First-principles data

amorphous SiOxNy (N/(N+O) = 0.95)
functional: r²SCAN+rVV10
remark: a learned potential made the glass; this method failed its lab check; its conductivities tend to be low
Allen-Feldman thermal conductivity at 100 K: 0.516 W/m-K
Allen-Feldman thermal conductivity at 150 K: 0.860 W/m-K
Allen-Feldman thermal conductivity at 200 K: 1.13 W/m-K
Allen-Feldman thermal conductivity at 250 K: 1.34 W/m-K
Allen-Feldman thermal conductivity at 400 K: 1.70 W/m-K
Allen-Feldman thermal conductivity at 500 K: 1.83 W/m-K

amorphous Ge₂₃Se₁₁Te₆₆
functional: r²SCAN+rVV10
remark: a learned potential made the glass; this method failed its lab check; its conductivities tend to be low
Allen-Feldman thermal conductivity at 100 K: 0.119 W/m-K
Allen-Feldman thermal conductivity at 150 K: 0.123 W/m-K
Allen-Feldman thermal conductivity at 200 K: 0.125 W/m-K
Allen-Feldman thermal conductivity at 250 K: 0.125 W/m-K
Allen-Feldman thermal conductivity at 400 K: 0.126 W/m-K
Allen-Feldman thermal conductivity at 500 K: 0.126 W/m-K

amorphous Al₀.₅Y₀.₂₈Sc₀.₁₃La₀.₀₉O₁.₅
functional: r²SCAN+rVV10
remark: a learned potential made the glass; this method failed its lab check; its conductivities tend to be low
Allen-Feldman thermal conductivity at 600 K: 1.16 W/m-K

amorphous TiO₂-La₂O₃-SiO₂-HfO₂ (22.5 mol% SiO₂, 15.7 mol% HfO₂ and 12.4 mol% La₂O₃, balance TiO₂)
functional: r²SCAN+rVV10
remark: a learned potential made the glass; this method failed its lab check; its conductivities tend to be low
Allen-Feldman thermal conductivity at 100 K: 0.377 W/m-K
Allen-Feldman thermal conductivity at 150 K: 0.523 W/m-K
Allen-Feldman thermal conductivity at 200 K: 0.631 W/m-K
Allen-Feldman thermal conductivity at 250 K: 0.710 W/m-K
Allen-Feldman thermal conductivity at 400 K: 0.843 W/m-K
Allen-Feldman thermal conductivity at 500 K: 0.887 W/m-K

amorphous SrO/Al₂O₃-doped SiO₂ (16.2 mol% SrO and 8.1 mol% Al₂O₃)
functional: r²SCAN+rVV10
remark: a learned potential made the glass; this method failed its lab check; its conductivities tend to be low
Allen-Feldman thermal conductivity at 100 K: 0.413 W/m-K
Allen-Feldman thermal conductivity at 150 K: 0.572 W/m-K
Allen-Feldman thermal conductivity at 200 K: 0.683 W/m-K
Allen-Feldman thermal conductivity at 250 K: 0.763 W/m-K
Allen-Feldman thermal conductivity at 400 K: 0.907 W/m-K
Allen-Feldman thermal conductivity at 500 K: 0.960 W/m-K

amorphous Sb38As22Te40
functional: r²SCAN+rVV10
remark: a learned potential made the glass; this method failed its lab check; its conductivities tend to be low
Allen-Feldman thermal conductivity at 100 K: 0.149 W/m-K
Allen-Feldman thermal conductivity at 150 K: 0.155 W/m-K
Allen-Feldman thermal conductivity at 200 K: 0.157 W/m-K
Allen-Feldman thermal conductivity at 250 K: 0.158 W/m-K
Allen-Feldman thermal conductivity at 400 K: 0.159 W/m-K
Allen-Feldman thermal conductivity at 500 K: 0.159 W/m-K

amorphous As₃₇Te₆₃
functional: r²SCAN+rVV10
remark: a learned potential made the glass; this method failed its lab check; its conductivities tend to be low
Allen-Feldman thermal conductivity at 600 K: 0.130 W/m-K

amorphous HfO₂-SrO-SiO₂-ZrO₂ (19 mol% SrO, 18 mol% SiO₂ and 11 mol% ZrO₂, balance HfO₂)
functional: r²SCAN+rVV10
remark: a learned potential made the glass; this method failed its lab check; its conductivities tend to be low
Allen-Feldman thermal conductivity at 600 K: 0.771 W/m-K

amorphous Si₀.₆₇C₀.₃₃ (2.352 g/cc)
functional: r²SCAN+rVV10
remark: a learned potential made the glass; this method failed its lab check; its conductivities tend to be low
Allen-Feldman thermal conductivity at 600 K: 0.858 W/m-K

amorphous As₁₈Se₈₂
functional: r²SCAN+rVV10
remark: a learned potential made the glass; this method failed its lab check; its conductivities tend to be low
Allen-Feldman thermal conductivity at 100 K: 0.129 W/m-K
Allen-Feldman thermal conductivity at 150 K: 0.136 W/m-K
Allen-Feldman thermal conductivity at 200 K: 0.139 W/m-K
Allen-Feldman thermal conductivity at 250 K: 0.140 W/m-K
Allen-Feldman thermal conductivity at 400 K: 0.142 W/m-K
Allen-Feldman thermal conductivity at 500 K: 0.142 W/m-K

amorphous S₃₂Sb₄₀Se₂₈
functional: r²SCAN+rVV10
remark: a learned potential made the glass; this method failed its lab check; its conductivities tend to be low
Allen-Feldman thermal conductivity at 100 K: 0.155 W/m-K
Allen-Feldman thermal conductivity at 150 K: 0.169 W/m-K
Allen-Feldman thermal conductivity at 200 K: 0.175 W/m-K
Allen-Feldman thermal conductivity at 250 K: 0.179 W/m-K
Allen-Feldman thermal conductivity at 400 K: 0.183 W/m-K
Allen-Feldman thermal conductivity at 500 K: 0.184 W/m-K

an amorphous solid of 25.7% As, 4.3% Ge, 11.4% Pb, 58.6% Se by atoms
functional: r²SCAN+rVV10
remark: a learned potential made the glass; this method failed its lab check; its conductivities tend to be low
Allen-Feldman thermal conductivity at 100 K: 0.138 W/m-K
Allen-Feldman thermal conductivity at 150 K: 0.146 W/m-K
Allen-Feldman thermal conductivity at 200 K: 0.150 W/m-K
Allen-Feldman thermal conductivity at 250 K: 0.151 W/m-K
Allen-Feldman thermal conductivity at 400 K: 0.153 W/m-K
Allen-Feldman thermal conductivity at 500 K: 0.154 W/m-K

amorphous In₂O₃-HfO₂-ZrO₂ (35.6 mol% HfO₂ and 16.3 mol% ZrO₂, balance In₂O₃)
functional: r²SCAN+rVV10
remark: a learned potential made the glass; this method failed its lab check; its conductivities tend to be low
Allen-Feldman thermal conductivity at 100 K: 0.430 W/m-K
Allen-Feldman thermal conductivity at 150 K: 0.578 W/m-K
Allen-Feldman thermal conductivity at 200 K: 0.684 W/m-K
Allen-Feldman thermal conductivity at 250 K: 0.757 W/m-K
Allen-Feldman thermal conductivity at 400 K: 0.870 W/m-K
Allen-Feldman thermal conductivity at 500 K: 0.904 W/m-K

amorphous As₃₆Ge₂₇Te₃₇
functional: r²SCAN+rVV10
remark: a learned potential made the glass; this method failed its lab check; its conductivities tend to be low
Allen-Feldman thermal conductivity at 600 K: 0.151 W/m-K

amorphous Zn₀.₅₅Sn₀.₃In₀.₁₅O₁.₃₇₅
functional: r²SCAN+rVV10
remark: a learned potential made the glass; this method failed its lab check; its conductivities tend to be low
Allen-Feldman thermal conductivity at 600 K: 0.871 W/m-K

amorphous La₂O₃-SiO₂-Ta₂O₅ (40.8 mol% La₂O₃ and 13.1 mol% Ta₂O₅, balance SiO₂)
functional: r²SCAN+rVV10
remark: a learned potential made the glass; this method failed its lab check; its conductivities tend to be low
Allen-Feldman thermal conductivity at 100 K: 0.347 W/m-K
Allen-Feldman thermal conductivity at 150 K: 0.452 W/m-K
Allen-Feldman thermal conductivity at 200 K: 0.525 W/m-K
Allen-Feldman thermal conductivity at 250 K: 0.576 W/m-K
Allen-Feldman thermal conductivity at 400 K: 0.657 W/m-K
Allen-Feldman thermal conductivity at 500 K: 0.683 W/m-K

amorphous Hf₀.₅Ba₀.₂₄Si₀.₁₈Zr₀.₀₈OxNy (N/(N+O) = 0.22)
functional: r²SCAN+rVV10
remark: a learned potential made the glass; this method failed its lab check; its conductivities tend to be low
Allen-Feldman thermal conductivity at 100 K: 0.316 W/m-K
Allen-Feldman thermal conductivity at 150 K: 0.411 W/m-K
Allen-Feldman thermal conductivity at 200 K: 0.481 W/m-K
Allen-Feldman thermal conductivity at 250 K: 0.533 W/m-K
Allen-Feldman thermal conductivity at 400 K: 0.619 W/m-K
Allen-Feldman thermal conductivity at 500 K: 0.646 W/m-K

amorphous Si65N25H10 at 2.596 g/cm³
functional: r²SCAN+rVV10
remark: a learned potential made the glass; this method failed its lab check; its conductivities tend to be low
Allen-Feldman thermal conductivity at 100 K: 0.412 W/m-K
Allen-Feldman thermal conductivity at 150 K: 0.581 W/m-K
Allen-Feldman thermal conductivity at 200 K: 0.689 W/m-K
Allen-Feldman thermal conductivity at 250 K: 0.759 W/m-K
Allen-Feldman thermal conductivity at 400 K: 0.863 W/m-K
Allen-Feldman thermal conductivity at 500 K: 0.893 W/m-K

amorphous HfO₂-SrO-Sc₂O₃ (32.8 mol% SrO and 9.3 mol% Sc₂O₃, balance HfO₂)
functional: r²SCAN+rVV10
remark: a learned potential made the glass; this method failed its lab check; its conductivities tend to be low
Allen-Feldman thermal conductivity at 600 K: 0.826 W/m-K

amorphous As₃₂Ge₁₈S₅₀
functional: r²SCAN+rVV10
remark: a learned potential made the glass; this method failed its lab check; its conductivities tend to be low
Allen-Feldman thermal conductivity at 600 K: 0.188 W/m-K

amorphous Hf53Al39Nb8 oxide
functional: r²SCAN+rVV10
remark: a learned potential made the glass; this method failed its lab check; its conductivities tend to be low
Allen-Feldman thermal conductivity at 100 K: 0.372 W/m-K
Allen-Feldman thermal conductivity at 150 K: 0.542 W/m-K
Allen-Feldman thermal conductivity at 200 K: 0.677 W/m-K
Allen-Feldman thermal conductivity at 250 K: 0.779 W/m-K
Allen-Feldman thermal conductivity at 400 K: 0.953 W/m-K
Allen-Feldman thermal conductivity at 500 K: 1.01 W/m-K

amorphous As₂₇S₁₈Si₆Te₄₉
functional: r²SCAN+rVV10
remark: a learned potential made the glass; this method failed its lab check; its conductivities tend to be low
Allen-Feldman thermal conductivity at 100 K: 0.124 W/m-K
Allen-Feldman thermal conductivity at 150 K: 0.130 W/m-K
Allen-Feldman thermal conductivity at 200 K: 0.132 W/m-K
Allen-Feldman thermal conductivity at 250 K: 0.133 W/m-K
Allen-Feldman thermal conductivity at 400 K: 0.134 W/m-K
Allen-Feldman thermal conductivity at 500 K: 0.135 W/m-K

amorphous Si₀.₉Zr₀.₁OxNy (N/(N+O) = 0.76)
functional: r²SCAN+rVV10
remark: a learned potential made the glass; this method failed its lab check; its conductivities tend to be low
Allen-Feldman thermal conductivity at 100 K: 0.428 W/m-K
Allen-Feldman thermal conductivity at 150 K: 0.685 W/m-K
Allen-Feldman thermal conductivity at 200 K: 0.887 W/m-K
Allen-Feldman thermal conductivity at 250 K: 1.04 W/m-K
Allen-Feldman thermal conductivity at 400 K: 1.32 W/m-K
Allen-Feldman thermal conductivity at 500 K: 1.41 W/m-K

amorphous Ge₂₁Sb₂₃Te₅₆
functional: r²SCAN+rVV10
remark: a learned potential made the glass; this method failed its lab check; its conductivities tend to be low
Allen-Feldman thermal conductivity at 600 K: 0.166 W/m-K

amorphous Ge20Te58Se22
functional: r²SCAN+rVV10
remark: a learned potential made the glass; this method failed its lab check; its conductivities tend to be low
Allen-Feldman thermal conductivity at 600 K: 0.124 W/m-K

amorphous Si₀.₇N₀.₂₂H₀.₀₈ (2.144 g/cc)
functional: r²SCAN+rVV10
remark: a learned potential made the glass; this method failed its lab check; its conductivities tend to be low
Allen-Feldman thermal conductivity at 100 K: 0.358 W/m-K
Allen-Feldman thermal conductivity at 150 K: 0.487 W/m-K
Allen-Feldman thermal conductivity at 200 K: 0.564 W/m-K
Allen-Feldman thermal conductivity at 250 K: 0.611 W/m-K
Allen-Feldman thermal conductivity at 400 K: 0.676 W/m-K
Allen-Feldman thermal conductivity at 500 K: 0.694 W/m-K

amorphous Hf₀.₆₅Al₀.₃₅OxNy (N/(N+O) = 0.5)
functional: r²SCAN+rVV10
remark: a learned potential made the glass; this method failed its lab check; its conductivities tend to be low
Allen-Feldman thermal conductivity at 100 K: 0.359 W/m-K
Allen-Feldman thermal conductivity at 150 K: 0.504 W/m-K
Allen-Feldman thermal conductivity at 200 K: 0.624 W/m-K
Allen-Feldman thermal conductivity at 250 K: 0.718 W/m-K
Allen-Feldman thermal conductivity at 400 K: 0.879 W/m-K
Allen-Feldman thermal conductivity at 500 K: 0.931 W/m-K

amorphous Al50Ta50 oxide
functional: r²SCAN+rVV10
remark: a learned potential made the glass; this method failed its lab check; its conductivities tend to be low
Allen-Feldman thermal conductivity at 100 K: 0.346 W/m-K
Allen-Feldman thermal conductivity at 150 K: 0.495 W/m-K
Allen-Feldman thermal conductivity at 200 K: 0.608 W/m-K
Allen-Feldman thermal conductivity at 250 K: 0.693 W/m-K
Allen-Feldman thermal conductivity at 400 K: 0.842 W/m-K
Allen-Feldman thermal conductivity at 500 K: 0.893 W/m-K

amorphous In₀.₆₁Ga₀.₂₆Sn₀.₁₃O₁.₅₆₅
functional: r²SCAN+rVV10
remark: a learned potential made the glass; this method failed its lab check; its conductivities tend to be low
Allen-Feldman thermal conductivity at 100 K: 0.434 W/m-K
Allen-Feldman thermal conductivity at 150 K: 0.572 W/m-K
Allen-Feldman thermal conductivity at 200 K: 0.668 W/m-K
Allen-Feldman thermal conductivity at 250 K: 0.734 W/m-K
Allen-Feldman thermal conductivity at 400 K: 0.836 W/m-K
Allen-Feldman thermal conductivity at 500 K: 0.866 W/m-K

amorphous Ge₁₂Se₅₀Te₃₈
functional: r²SCAN+rVV10
remark: a learned potential made the glass; this method failed its lab check; its conductivities tend to be low
Allen-Feldman thermal conductivity at 100 K: 0.119 W/m-K
Allen-Feldman thermal conductivity at 150 K: 0.124 W/m-K
Allen-Feldman thermal conductivity at 200 K: 0.125 W/m-K
Allen-Feldman thermal conductivity at 250 K: 0.126 W/m-K
Allen-Feldman thermal conductivity at 400 K: 0.127 W/m-K
Allen-Feldman thermal conductivity at 500 K: 0.127 W/m-K

amorphous In70Mg20Sn10 oxide
functional: r²SCAN+rVV10
remark: a learned potential made the glass; this method failed its lab check; its conductivities tend to be low
Allen-Feldman thermal conductivity at 100 K: 0.413 W/m-K
Allen-Feldman thermal conductivity at 150 K: 0.551 W/m-K
Allen-Feldman thermal conductivity at 200 K: 0.648 W/m-K
Allen-Feldman thermal conductivity at 250 K: 0.715 W/m-K
Allen-Feldman thermal conductivity at 400 K: 0.816 W/m-K
Allen-Feldman thermal conductivity at 500 K: 0.846 W/m-K

amorphous Ge35As33Se32
functional: r²SCAN+rVV10
remark: a learned potential made the glass; this method failed its lab check; its conductivities tend to be low
Allen-Feldman thermal conductivity at 600 K: 0.198 W/m-K